First-principles data

| formula | symmetry | system | functional | remark | result |
|---|---|---|---|---|---|
| initially bare Mo(100), after adsorbing 7.6 S per nm² | - | 0.79 nm² cell | r²SCAN+rVV10 | r2SCAN+rVV10's magnetism here may be an artefact; this method missed its lab check on level shifts | work function (WF) 4.53 eV; work-function difference, modified minus unmodified surface 0.38 eV |
| gaseous MoBr2(CO) | - | name: dibromo(carbonyl)molybdenum | r²SCAN-D4//ωB97X-D3(BJ) | the singlet is spin-contaminated, so the true gap may differ much | ΔE_elec(singlet − quintet) 0.27 eV |
| low-density non-crystalline InGaZnO4 (mass density 5.24 g/cm³) | - | O atom (neighbours In at 2.01 Å (which has 4 O), In at 2.11 Å (4 O), In at 2.14 Å (6 O); 2.23 Å from the defect) at an O vacancy (charge +1; the missing O was bonded to 2 In and 1 Zn; nearest metals Zn at 1.9 Å, In at 2.3 Å, In at 2.5 Å, Ga at 3.1 Å and Ga at 3.8 Å) | HSE06 on r²SCAN geometries | a learned potential made the glass; this form is never the stable one in HSE06 | s-orbital spin population in the atom's PAW sphere 0.008 electrons; l = 1 projected spin population in the atom's PAW augmentation sphere 0.025 electrons |
| Ga-on-Al substitutional defect near the amorphous Al2O3/amorphous InGaZn4O7 heterointerface | - | a-Al2O3 side, 5.2 Å from interface 1, site with 4 O nearest neighbors | TASK | one site in one model; shallow levels aren't counted | charge state stable throughout the band gap of amorphous InGaZn4O7 0.00 e |
| zinc-blende BAs | - | Al in an interstitial position, charge +1, defect conc. 1E20 cm-3, w/o free-carrier scattering | HSE06 (partly with r²SCAN force constants) + T-matrix and Boltzmann transport | the same calculation in r2SCAN missed its lab check on dopants that give free carriers; rough, as its electronic state depends on the k-points; the force constants are rough | average phonon-defect scattering rate at 1.5 THz 0.44 ns⁻¹; average phonon-defect scattering rate at 2 THz 1.6 ns⁻¹; average phonon-defect scattering rate at 3 THz 13 ns⁻¹; average phonon-defect scattering rate at 4 THz 90 ns⁻¹; average phonon-defect scattering rate at 6 THz 110 ns⁻¹; average phonon-defect scattering rate at 8 THz 91 ns⁻¹ |
| gas-phase reaction PbEt4 → PbEt3 + Et | - | - | CCSD(T)//PBE0-D3(BJ) | - | BDE at 298 K 220.1 kJ mol⁻¹ |
| MoF5* + Si* -> MoF4* + SiF* step on the Si-terminated tetragonal MoSi2(112) slab | - | - | harmonic transition-state theory on rev-vdW-DF2 | this method missed its lab check on barriers; the surface itself rearranges; further bonds break past the saddle | log10 of the reverse rate coefficient in s⁻¹ per surface site at 300 °C, for unit coverages of the reacting species 5.2 |
| the reaction CH2CHCHCH2* + O* → CH2CHCCH2* + OH* on Ir(211) | - | - | harmonic transition-state theory on rev-vdW-DF2 | this method missed its lab check on barriers | log10(kf/s⁻¹) at 200 °C, per site at unit coverages -9.3; log10(kf/s⁻¹) at 300 °C, per site at unit coverages -5.4; log10(kf/s⁻¹) at 400 °C, per site at unit coverages -2.7; log10 of the reverse rate coefficient in s⁻¹ per surface site at 300 °C, for unit coverages of the reacting species -0.8 |
| Si-centred dangling bond with mixed Si₂Ge back-bonding in HfO2/SiO2/Si0.5Ge0.5(001) strained to Si | - | 0.6 Å into the Si0.5Ge0.5 from interface 1, the upper (001) face of Si0.5Ge0.5 against SiO2, Fermi level at the VBM of Si0.5Ge0.5, against H2 molecules | HISS | one site in one model; not checked against measurements | formation energy relative to the H-passivated site (q = +1) 1.47 eV; formation energy relative to the H-passivated site (q = 0) 1.25 eV; formation energy relative to the H-passivated site (q = -1) 1.87 eV |
| O_i defect in amorphous In-Ga-Zn oxide, cation ratio In:Ga:Zn = 1:3:2 | - | mean over sites, Fermi level at the conduction band minimum, against ½O2 | DD-PBE0 | a learned potential made the glass; not checked against measurements, and a related check on crystals missed | defect formation energy E^f[X^q] for q = 0 1.01 eV; defect formation energy E^f[X^q] for q = -2 -2.52 eV |
| amorphous indium gallium zinc oxide with an atomic ratio of In:Ga:Zn = 1:1:4 | - | Zn atom (bonded to 4 O at 1.85 to 2.25 Å), quenched, defect-free, sample ID 2 | HSE06 on r²SCAN geometries | such values missed their lab check; a learned potential made the glass | ⁶⁷Zn quadrupolar coupling constant C_Q 35.0 MHz |
| clean bixbyite In2O3(111) | - | reaction In* + Hacac(g) → In(acac)* + H* (on O) at a top In atom (originally bonded to 5 O), simulation cell with a 1.78 nm² cross-section parallel to the surface | RPBE//r²SCAN+rVV10 | not checked against measurements; a state may be metastable | reaction energy of the ligand uptake step -0.54 eV |
| diamond cubic Si | Fd-3m | Au on Si's site next to interstitial O, charge -1, atom: Au with 4 Si at 2.36 to 2.39 Å and 1 O at 2.89 Å, part of the defect | HSE06 ΔSCF on r²SCAN geometries | such values missed their lab check, which had only other elements; the reference defect: the ground state's spin is unsure; one k-point can split like atoms by about 0.3 eV; the frozen core may make Au's shifts too large | Au 4f binding energy minus that of gold substituting for silicon in charge state -1 0.09 eV |
| reaction Mo(HN(CH3)2)(N(CH3)2)2(NH)* → Mo(N(CH3)2)2(NH)* + HN(CH3)2* on Mo/N-terminated β-Mo2N(001) | - | - | harmonic transition-state theory on RPBE//rev-vdW-DF2 | the barrier may be too low, as DFT didn't follow the whole path | base-10 logarithm of the forward reaction rate constant in s⁻¹ at 200 °C 9.5; base-10 logarithm of the forward reaction rate constant in s⁻¹ at 300 °C 10.4; base-10 logarithm of the forward reaction rate constant in s⁻¹ at 400 °C 11.0; log10 of the reverse rate coefficient in s⁻¹ per surface site at 300 °C, for unit coverages of the reacting species 7.3 |
| Al(pentane-2,4-dionato)I2 adsorbate on RhAl(110) with mixed Al/Rh termination | - | acac: acetylacetonate | rev-vdW-DF2 | this method missed its lab check on binding energies; an adsorbate has partly split; some starts fell apart, so it may be short-lived | harmonic free energy of adsorption at 10 Pa and 200 °C -1.67 eV; harmonic free energy of adsorption at 10 Pa and 300 °C -1.39 eV; harmonic free energy of adsorption at 10 Pa and 400 °C -1.11 eV |
| one Sn atom on substrate-free monolayer 1H-MoS2 with an isolated O_S point defect in the top S sublayer | - | relaxed adsorption geometry, approach from above, periodic sheet of 81 atoms | r²SCAN+rVV10 | - | highest occupied eigenvalue aligned to the electrostatic vacuum potential on the atom's side -4.49 eV; LUMO energy referenced to vacuum at the atom-bearing face -4.32 eV |
| GeP3 | R-3m | at the r2SCAN equilibrium geometry | LAK + Boltzmann transport with a constant mean free path | not checked against measurements | orbital magnetoresistance with the field perpendicular to the current (three-axis average, field × mean free path = 100 T nm) 0.58 %; orbital magnetoresistance with the field perpendicular to the current (three-axis average, field × mean free path = 1000 T nm) 21 %; orbital Δρ∥/ρ0 averaged over three axes at Bℓ = 100 T·nm 0.33 %; orbital Δρ∥/ρ0 averaged over three axes at Bℓ = 1000 T·nm 14 % |
| gaseous Nb(SH)⁻ | - | quartet, anion of: (sulfanyl)niobium | ωB97M-V//ωB97X-D3(BJ) | a ground state's spin is unsure | sextet–quartet electronic energy gap, E(sextet) − E(quartet) 0.12 eV |
| fluorinated monoclinic ZrO2(-111), with 18.0 F per nm² | - | ligand transfer F* + Hhfac → hfac* + HF, which hands hfac to a top Zr atom (originally bonded to 5 F and 3 O), 1.33 nm² cell | ωB97M-V//r²SCAN+rVV10 | not checked against measurements; includes a rearrangement after desorption; the starting site has a lower form; the surface is metastable, as it has a lower form | desorption energy (E_des) of the gas-phase product -0.53 eV |
| perovskite superlattice with SrTiO3 and BaZrO3 layered parallel to the (001) plane | - | 1 and 1 cation planes in turn, stress-free, space group Pc, pseudocubic axes a ≤ b | LDA | the same calculation in r2SCAN+rVV10 missed its lab check; the cell is polar, so this may be a frozen ferroelectric's response; omits the quantum motion that keeps real SrTiO3 non-polar | frequency of the soft mode polarized along a 131 cm-1; b-axis soft-mode frequency 131 cm-1; soft phonon frequency for polarization along c 199 cm-1; soft-mode fraction of the ionic dielectric tensor component ε_ion,aa 0.11; relative contribution of the soft mode to the lattice dielectric constant along b 0.11; fraction of the c-axis ionic permittivity due to the soft mode 0.56 |
| substitutional P on the Ta site in amorphous Ta36Si14N50 | - | mean of the per-site values | r2SCAN | not checked against measurements; a learned potential made the glass; only 1 site gave a value; sites were chosen for an easy hop of the host's atom | activation barrier for a jump into an adjacent vacant Ta site 1.89 eV |
| gas-phase dissociative ionization e⁻ + SiH3(dmae) → SiH2(dmae)⁺ + H + 2 e⁻ | - | dmae: 2-dimethylaminoethoxo | B2GP-PLYP-D3(BJ)//ωB97X-D3(BJ) | not checked against measurements | thermodynamic energy threshold E_thr at 0 K 8.08 eV |
| adsorbate-free Ru (0001) facet | - | surface Ru atom (bonded to 9 Ru, and to N of the adsorbate; 0.1 Å above the adsorbate-free surface's top heavy atom; one of 3 alike) beside intact adsorbed NO, surface concentration Γ = 0.99 nm⁻² | RPBE ΔSCF on r²SCAN+rVV10 geometries | - | Ru 3d5/2 BE (vs. EF, one-point calibration to experiment) 279.73 eV; Ru 3d5/2 CLS relative to the substrate component -0.27 eV |
| O-terminated TiN(111) (1 ML of O on the sites of the next N layer, with H on one third of the O atoms) | - | surface O atom (bonded to 3 Ti, and to Hf of the adsorbate; 0.1 Å above the adsorbate-free surface's top heavy atom) beside intact adsorbed HfCl4, surface concentration Γ = 1.08 nm⁻² | r²SCAN+rVV10 | an idealized termination | shortest O–Ti bond length 2.14 Å; longest O–Ti bond length 2.15 Å; O–Hf bond length to the adsorbate 2.02 Å |